Computed values

cesium hydrosulfide (CsHS) [P2₁/m] | r²SCAN | shortest center-to-vertex distance in the S coordination polyhedron: 1.344 angstrom | largest S–ligand distance in the first coordination shell: 1.344 angstrom
LiGaSeS [I2₁2₁2₁] | r²SCAN (remark: doubtful: two programs disagree under PBEsol) | shortest center-to-vertex distance in the S coordination polyhedron: 2.296 angstrom
ordered PbS₀.₅Se₀.₅ [C2/m] | r²SCAN | shortest center-to-vertex distance in the S coordination polyhedron: 2.998 angstrom | largest S–ligand distance in the first coordination shell: 3.023 angstrom
monoclinic Cu₂SiS₃ | r²SCAN | shortest center-to-vertex distance in the S coordination polyhedron: 2.098 angstrom | largest S–ligand distance in the first coordination shell: 2.325 angstrom
ordered Hf₀.₅Zr₀.₅S₁.₅Se₀.₅ [Pm] | HSE06+D3 | shortest center-to-vertex distance in the S coordination polyhedron: 2.526 angstrom | largest S–ligand distance in the first coordination shell: 2.561 angstrom
Al2S3 [C2/m] | r2SCAN+D3(BJ) | shortest center-to-vertex distance in the S coordination polyhedron: 2.169 angstrom | largest S–ligand distance in the first coordination shell: 2.302 angstrom
Cu2CdSnS2Se2 [C2] | r²SCAN | shortest center-to-vertex distance in the S coordination polyhedron: 2.282 angstrom | largest S–ligand distance in the first coordination shell: 2.558 angstrom
La₄S₂TeSeH₄ [C2/m] | r²SCAN | shortest center-to-vertex distance in the S coordination polyhedron: 3.002 angstrom | largest S–ligand distance in the first coordination shell: 3.072 angstrom
HfZr₂S₂Se₂Te₂ [Cm] | r2SCAN+D3(BJ) | shortest center-to-vertex distance in the S coordination polyhedron: 2.497 angstrom | largest S–ligand distance in the first coordination shell: 2.586 angstrom